Simulation summary

formula, space group, theory, result
hexagonal ScTiB4, P6/mmm, r²SCAN, root-mean-square Fermi velocity 6.44 10⁵ m/s
hexagonal Sc3SiN2, P63/mmc, r²SCAN, root-mean-square Fermi velocity 6.12 10⁵ m/s; plasma frequency along a 4.24 eV; plasma frequency along b 4.24 eV; plasma frequency along c 1.56 eV
B19 MoIr, Pmma, r²SCAN, root-mean-square Fermi velocity 6.43 10⁵ m/s; plasma frequency along a 6.85 eV; plasma frequency along b 7.30 eV; plasma frequency along c 6.55 eV
cubic AsP, Fm-3m, r²SCAN, root-mean-square Fermi velocity 13.73 10⁵ m/s; plasma frequency along a 9.74 eV; plasma frequency along b 9.74 eV; plasma frequency along c 9.74 eV
orthorhombic Ta4BTe4, Pbam, r²SCAN, root-mean-square Fermi velocity 2.38 10⁵ m/s; plasma frequency along a 0.86 eV; plasma frequency along b 0.93 eV; plasma frequency along c 2.46 eV; ratio of the highest to the middle plasma frequency in r2SCAN 2.6
cubic NiBe (nickel beryllide), Pm-3m, r²SCAN, root-mean-square Fermi velocity 4.86 10⁵ m/s; plasma frequency along a 6.54 eV; plasma frequency along b 6.54 eV; plasma frequency along c 6.54 eV
cubic MgPd2Sn, Fm-3m, r²SCAN, root-mean-square Fermi velocity 10.50 10⁵ m/s; plasma frequency along a 7.56 eV; plasma frequency along b 7.56 eV; plasma frequency along c 7.56 eV
orthorhombic Rh2Ir, Immm, r²SCAN, root-mean-square Fermi velocity 5.94 10⁵ m/s; plasma frequency along a 8.90 eV; plasma frequency along b 8.31 eV; plasma frequency along c 7.98 eV